Formula	System	Theory	Remark	Saddle-point energy relative to the isolated reactants [eV]	Activation energy Ea referenced to the adsorbed state [eV]
a-SiO2 (4.1 OH/nm²)	reaction [C11H19O2]* + Mo(CO)6 → [C11H19O2]Mo(CO)5* + CO at a full inhibitor layer of 2,2,6,6-tetramethyl-3,5-heptanedione (enol) (bound by Hthd + OH* → C11H19O2* + H2O; 1.4 per nm²), supercell area of 1.45 nm²	optB88-vdW//r2SCAN+rVV10	not checked against measurements; an unconfirmed saddle; one patch of a glass that a learned potential made; the reference layer relaxed to a lower form; the slab has a lower form	1.29	2.05